First-principles data

crystal & case & method & remark & result \\
\hline
4-atom Sn cluster on the bare, p(2×2)-reconstructed Si(100) surface with buckled dimers & most favorable adsorption geometry found, cluster unreacted with the surface & r²SCAN+rVV10 & this method missed its lab check; the flat form isn't level & average energy per atom needed to remove all atoms of the cluster from the surface to vacuum as free atoms 3.77 eV; E_2 + E_2 − E_N (adsorbed clusters, N the total number of atoms) 0.00 eV \\
a 4-atom Ir cluster on bare monoclinic HfO2(-111) & lowest form found, unreacted with the surface & HSE06+D3(BJ)//r²SCAN+rVV10 & the same calculation in r2SCAN+rVV10 missed its lab check & average energy per atom needed to remove all atoms of the cluster from the surface to vacuum as free atoms 4.54 eV \\
supported Ni_5 cluster on a single layer of WSe2 & most favorable adsorption geometry found, cluster unreacted with the surface & rev-vdW-DF2 & the same calculation in r2SCAN+rVV10 missed its lab check; rests on an intact structure that is metastable against reacting with the surface; the program warned about an electronic state & average energy per atom needed to remove all atoms of the cluster from the surface to vacuum as free atoms 3.01 eV \\
Cu4 cluster on freestanding monolayer MoS2 with one in 16 top S atoms missing & most favorable adsorption geometry found, cluster unreacted with the surface & HSE06+D3(BJ)//r²SCAN+rVV10 & the same calculation in r2SCAN+rVV10 missed its lab check & average energy per atom needed to remove all atoms of the cluster from the surface to vacuum as free atoms 2.86 eV \\